compound  space group  case  functional  mean atomic volume [Å³ per atom]
Ba2Al7Ge  P-4m2  -  optB88-vdW  23.7
HfVTi2N4  Pmmm  -  r²SCAN  9.9
Zr6WPt  I4/mmm  uniaxial strain ε = -2.4% along [110]  HSE06  20.5
Sr2Sb2O2S3  C2/m  (001)-plane biaxial strain: +2.4%  r2SCAN+rVV10  22.3
BaPtZn2Si  I4mm  -  vdW-DF3-opt2  20.5
ordered Zn0.5Hg0.5GeO3  R3  -  SevenNet-l3i5+D3(BJ) (machine-learned potential)  10.4
Ti2S2SeTe  P3m1  -  r2SCAN+rVV10  22.1
BaCuSn  Imm2  -  r²SCAN  27.9